DFT results

- Ba2PrSbO6 [Fm-3m]: PBEsol volume 15.6 Å³/atom
- cubic Hg4Se3S [P-43m]: BLYP volume 32.4 Å³/atom
- TlMnLaMoO6 [F-43m]: LDA density of states within about 0.2 eV of the Fermi level 0.346 states/eV per atom, spin polarisation near the Fermi level 8.54 %, largest spin moment on one atom 3.892 μB
- NiCl2 (nickelous chloride), 2D form: r2SCAN electron affinity 4.92 eV
- monoclinic Au-In compound AuIn3 [C2/m]: LDA density of states within about 0.2 eV of the Fermi level 0.416 states/eV per atom
- orthorhombic TiZrPbSrO6 [Pmm2], uniaxially strained by +3% along [001]: PBE hole mass (harmonic mean over directions) 0.579 m_e, energy relative to the unstrained cell 1.407 meV/atom, uniaxial stress, positive in tension 1.056 GPa
- Mn2CoFe [P4/mmm]: TPSS formation energy 0.00 eV/atom
- tetragonal ZrHf2SiO8 [I-4m2]: SevenNet-l3i5+D3(BJ) (machine-learned potential) formation energy -3.19 eV/atom